Computed values

crystal  system  functional  remark  Arrhenius activation energy E_a with the adsorbed state as initial state, T = 250 °C [eV]  base-10 logarithm of the Arrhenius A factor for reaction from the adsorbed precursor state in s⁻¹ at 250 °C  log10 of the first-order rate constant for reaction of the adsorbed species, in s⁻¹, at 250 °C  log10 of the rate constant of the reverse reaction in s⁻¹ at 250 °C  log10 γ (γ = reaction probability per collision) at 250 °C
amorphous Si3N4 surface with 4.3 NH2 nm⁻² and 4.3 NH nm⁻²  reaction N-H* + SiMe2(tBu)(NMe2) → N-SiMe2(tBu)* + HNMe2 (SiMe2(tBu)(NMe2) = (tert-butyl)(dimethylamino)dimethylsilane), at a gas pressure of 10 Pa, in a 1.16 nm² simulation cell  transition-state theory on r2SCAN+rVV10  this method missed its lab check on sticking probabilities; its edge-sharing tetrahedra may be unusually reactive; one patch of a glass that a learned potential made; the slab has a lower form  1.58  11.1  -4.1  -5.8  -16.7
a-SiO2 slab with 4.1 surface OH per nm²  reaction O-H* + B2H6 → O-BH2* + BH3* + H2 (with further changes of bonds), at a gas pressure of 10 Pa, in a 1.45 nm² simulation cell  transition-state theory on r2SCAN+rVV10  this method missed its lab check on sticking probabilities; one patch of a glass that a learned potential made; other bonds change too; the slab has a lower form  0.87  11.1  2.7  3.2  -9.2